formula & symmetry & system & method & remark & result & measured \\
\hline
C$_3$GeO$_8$ & C2 & ε_[100] = +3%, uniaxial & DFT (r2SCAN) & - & m$_h$* (harmonic average over directions) 2.020 m_e; strain energy E$_s$ 3.142 meV/atom; uniaxial normal stress (compression negative) 4.165 GPa & - \\
Hf2ZrS6 & P-3m1 & +4.5% shear strain between [11-20] and [1-100] & optB88-vdW & - & m$_h$* (harmonic average over directions) 0.656 m_e; strain energy E$_s$ 8.470 meV/atom; shearing stress 2.731 GPa & - \\
LaO$_7$ScSi$_2$ & C2 & - & DFT (PBE) & doubtful & m$_h$* (harmonic average over directions) 2.066 m_e & - \\
Sb2Se2Te & - & sheet, +1.5% uniaxial strain in its plane, at right angles to a shortest lattice vector & DFT (r2SCAN) & - & m$_h$* (harmonic average over directions) 0.669 m_e; strain energy E$_s$ 1.247 meV/atom; uniaxial stress as force per unit width (positive for tension) 0.926 N/m & - \\
alpha-germanium monotelluride & - & - & DFT (PBE) & - & m$_h$* (harmonic average over directions) 0.237 m_e & hole mass = 0.3 m_e (2e+20 carriers per cm³, density-of-states) \\
Mg3ZnO4 & Cmmm & -1.6% uniaxial strain along [010] & LAK & doubtful & m$_h$* (harmonic average over directions) 1.387 m_e & - \\
GaInO$_3$ & Cm & +2% axial strain along [010] at fixed cross-section & DFT (PBEsol) & - & m$_h$* (harmonic average over directions) 2.188 m_e; strain energy E$_s$ 3.745 meV/atom; uniaxial normal stress (compression negative) 4.891 GPa & - \\
tetragonal AIS & - & +3% isotropic strain within the (110) plane & DFT (PBEsol) & doubtful: the gap is so narrow that the bands may be inverted & m$_h$* (harmonic average over directions) 0.169 m_e & - \\
MoNbO$_8$V & Cm & - & LDA+U & - & m$_h$* (harmonic average over directions) 2.112 m_e & - \\
AlAs$_3$GaIn & Pmm2 & - & DFT (PBEsol) & - & m$_h$* (harmonic average over directions) 0.093 m_e & - \\
copper antimony ditelluride (CuSbTe$_2$) & Pnma & - & PBE+D3(BJ) & doubtful: the gap is so narrow that the bands may be inverted & m$_h$* (harmonic average over directions) 0.538 m_e & - \\
HfO$_9$Pb$_3$SnZr & Pm & - & revPBE & - & m$_h$* (harmonic average over directions) 0.796 m_e & - \\
O$_6$Si$_2$Ti & C2 & ε_[010] = -2.4%, uniaxial & DFT (PBEsol) & doubtful & m$_h$* (harmonic average over directions) 3.040 m_e & - \\
SnO2 & Pbcn & on the lattice of TiO2 & DFT (LDA) & - & m$_h$* (harmonic average over directions) 1.761 m_e & - \\
Ca2SrTi3O9 & Amm2 & - & DFT (PBEsol) & - & m$_h$* (harmonic average over directions) 1.194 m_e & - \\
PtS$_4$Zr & P2/m & -0.75% isotropic strain within the (100) plane & DFT (r2SCAN) & - & m$_h$* (harmonic average over directions) 0.636 m_e & - \\